Q: What does one-shot HSE06 on r²SCAN+rVV10 orbitals and geometries give for a vacuum-separated HfO<sub>2</sub> (011) slab containing 4 cation layers and constructed from the monoclinic structure (space group P21/c) (clean surface) (remark: not checked against measurements)?
A: The surface formation energy (mean of both faces) is 1.5 J m-2 and the relative energy with the bulk monoclinic (P21/c) phase set to zero is 896.4 meV per cation.

Q: What does one-shot HSE06 on r²SCAN+rVV10 orbitals and geometries give for a freestanding (100)-oriented tetragonal ZrO<sub>2</sub> (P42/nmc) thin film with a thickness of 8 cation layers (planes indexed using lattice constants 3.6, 3.6, 5.2 Å, after adsorption of 5 H<sub>2</sub>O on each face of the 37 Å² cell) (remark: the same calculation in r2SCAN+rVV10 missed its lab check)?
A: The surface formation energy (mean of both faces, relative to the crystal and free H2O at 0 K) is -0.6 J m-2.

Task: estimate the PBEsol on r²SCAN+rVV10 geometries result for a vacuum-separated Hf<sub>0.5</sub>Zr<sub>0.5</sub>O<sub>2</sub> (100) slab containing 5 cation layers and constructed from the monoclinic structure (space group P21/c) (plane-by-plane Hf/Zr ordering, uncovered surfaces) (remark: not checked against measurements).
Answer: surface formation energy (mean of both faces) 1.9 J m-2, relative energy with the bulk monoclinic (P21/c) phase set to zero 658.1 meV per cation and absolute vacuum-level difference between the two surfaces 0.19 eV